MS0 run on Rb2TeSe2 (Cmc21), (110) surface, 6.3 Å film finished: VBM depth below vacuum = 3.88 eV
PBEsol run on monoclinic AcLaS₄ (Cm, No. 8), (010) slab, slab thickness = 12.9 Å finished: VBM depth below vacuum = 4.57 eV
r²SCAN run on HfLa₂MgO₆, thin film exposing the (112̄0) face, ca. 11 Å thick finished: VBM depth below vacuum = 6.06 eV
HISS run on Cs3AuGe4 (Pmmn), (100) surface, 14.2 Å film finished: VBM depth below vacuum = 2.82 eV
TASK run on tetragonal GeN₂Sr (I4̄2d, No. 122), (110) slab, slab thickness = 8.0 Å finished: VBM depth below vacuum = 3.83 eV
r2SCAN+rVV10 run on trigonal Br₆CdMn₂ (P3̄1m, No. 162), two-dimensional crystal, 1L nanosheet finished: VBM depth below vacuum = 6.63 eV
HSE06 run on rhombohedral AcCsSSe (R3m, No. 160), (112̄0) slab, slab thickness = 8.9 Å finished: VBM depth below vacuum = 4.64 eV
HSE03 run on rhombohedral CoMgO₃ (R3̄, No. 148), (0001) slab, slab thickness = 18.0 Å finished: VBM depth below vacuum = 8.86 eV
r²SCAN run on rhombohedral CGe₉ (R3m, No. 160), (112̄0) slab, slab thickness = 7.8 Å finished: VBM depth below vacuum = 4.68 eV
HISS run on Ca5As4P4 (C2/m), (010) surface, 6.0 Å film finished: VBM depth below vacuum = 3.83 eV
r²SCAN run on trigonal Cl₆GeRbV (P312, No. 149), (112̄0) slab, slab thickness = 9.8 Å (remark: doubtful: the cell isn't fully relaxed) finished: VBM depth below vacuum = 5.94 eV
LDA run on orthorhombic MgPb₂S₃ (Immm, No. 71), (010) slab, slab thickness = 11.5 Å finished: VBM depth below vacuum = 4.53 eV
HSEsol run on rhombohedral CaI₂ (calcium iodide) (R3̄m, No. 166), two-dimensional crystal, 1L nanosheet finished: VBM depth below vacuum = 7.45 eV
HSE06 run on tetragonal GeSi₂ (I4₁/amd, No. 141), (001) slab, film thickness: 12.4 Å, termination: H finished: VBM depth below vacuum = 5.20 eV
HSE06 run on rhombohedral Br₃InSn (R3c, No. 161), (112̄0) slab, slab thickness = 15.9 Å finished: VBM depth below vacuum = 5.91 eV
HSE12 run on orthorhombic Bi₂Cs₂Pd (Cmcm, No. 63), (010) slab, slab thickness = 15.1 Å finished: VBM depth below vacuum = 2.69 eV
LDA run on AsCuSe₂, thin film exposing the (100) face, ≈8-Å-thick layer with the outermost As substituted by Bi, indices in the ordered crystal's lattice basis finished: VBM depth below vacuum = 4.57 eV
HSE06 run on monoclinic AgBiSe₃Sr (P2₁/m, No. 11), (010) slab, slab thickness = 6.3 Å finished: VBM depth below vacuum = 5.18 eV
HSE06 run on monoclinic ordered InGa₀.₅Al₀.₅Se₃ (C2/c, No. 15), (001) slab, slab thickness = 7.9 Å finished: VBM depth below vacuum = 6.30 eV
rVV10 run on tetragonal Cd₂SeTe₂Zn (I4̄m2, No. 119), (100) slab, slab thickness = 8.8 Å finished: VBM depth below vacuum = 5.35 eV
PBEsol run on lacunar spinel V4GaSe8 (F-43m), (001) surface, 5.0 Å film finished: VBM depth below vacuum = 5.03 eV
r²SCAN run on SrAu2SnS4 (I222), (010) surface, 15.2 Å film finished: VBM depth below vacuum = 5.69 eV
PBEsol run on rhombohedral ClHNiO (R3m, No. 160), (010) slab, slab thickness = 9.7 Å finished: VBM depth below vacuum = 6.02 eV
r2SCAN+rVV10 run on ZrSnSe4 (P21/m), sheet, 2 layers finished: VBM depth below vacuum = 6.21 eV